First-principles data

We ran PBEsol on RbLi2Sb [R-3m, no. 166] and found that its harmonic average of the effective mass of holes over crystal directions is 0.286 m0, its GH is 13.05 GPa, its modulus of elasticity (Hill average) is 31.37 GPa, its elastic stiffness coefficient c11 is 61.63 GPa and its elastic stiffness coefficient c12 is 9.31 GPa.
When BaMgCO3F2 [P63/m, no. 176] is calculated with r2SCAN (remark: doubtful), the harmonic average of the effective mass of holes over crystal directions is 5.664 m0.
We ran r2SCAN on Ag2PdS2 [Cmc21, no. 36] (remark: doubtful) and found that its harmonic average of the effective mass of holes over crystal directions is 0.865 m0.
When Na2CaHfTe4 [P2/m, no. 10] is calculated with r2SCAN, the harmonic average of the effective mass of holes over crystal directions is 0.333 m0.
When Al4B2N4AsP [Cm, no. 8] is calculated with r2SCAN, the harmonic average of the effective mass of holes over crystal directions is 0.403 m0.
When AgGa4AlTe8 [P-42m, no. 111] is calculated with LDA (remark: doubtful: the gap is so narrow that the bands may be inverted), the harmonic average of the effective mass of holes over crystal directions is 0.565 m0.
We ran r2SCAN on HgPtCl6 [C2/m, no. 12] and found that its harmonic average of the effective mass of holes over crystal directions is 1.811 m0.
When ScAl5N6 [P-4m2] is calculated with r2SCAN (remark: doubtful), the harmonic average of the effective mass of holes over crystal directions is 1.245 m0.
When CsK3Pb4O6 [R3, no. 146] is calculated with HSE06, the harmonic average of the effective mass of holes over crystal directions is 0.349 m0, the GH is 11.90 GPa, the modulus of elasticity (Hill average) is 29.55 GPa, the highest zone-center phonon frequency of the computed cell is 583.4 cm^-1, the mixing enthalpy with respect to I213 K2Pb2O3 and I213 Cs2Pb2O3 is 12.50 meV/atom and the VRH Poisson's ratio is 0.241.
When Zn4SSeTe2 [R3m, no. 160] is calculated with TASK, the harmonic average of the effective mass of holes over crystal directions is 0.330 m0.
When Ba2SrB2O6 [R-3m] is calculated with PBEsol (remark: doubtful), the harmonic average of the effective mass of holes over crystal directions is 1.661 m0.
We ran SCAN on BaMgC4 [Cmmm, no. 65] and found that its harmonic average of the effective mass of holes over crystal directions is 1.326 m0.